Computed values

DFT-r2SCAN run on KTcO3 in Cmmm finished: modulus of rigidity = 63 GPa, Young's modulus (Y) = 157 GPa
r²SCAN+D4 run on GeS2 in No. 116 finished: net magnetization = 0.0 μB per atom
DFT-r2SCAN run on ScTaGe(11-22) slab in No. 189 finished: surface energy per unit area = 1.9 J m-2
DFT-r2SCAN run on Pb3HgRu4O14 in No. 5 finished: net magnetization = 0.0 μB per atom
r²SCAN+rVV10 run on Cs6TlPb5Br18(010) slab in No. 2 finished: surface energy per unit area = 0.3 J m-2
DFT-r2SCAN run on Zr6CN3 in No. 146 finished: modulus of rigidity = 111 GPa, Young's modulus (Y) = 281 GPa
r²SCAN+rVV10 run on Ba5(BO3)3Br in P21 finished: net magnetization = 0.0 μB per atom
r²SCAN+rVV10 run on Y4BiS2 in No. 63 finished: net magnetization = 0.0 μB per atom